| Compound | Space group | Theory | Average distance from Nb to its 11 nearest neighbors [Å] |
|---|---|---|---|
| NbAs2 | C2/m, No. 12 | r²SCAN | 2.868 |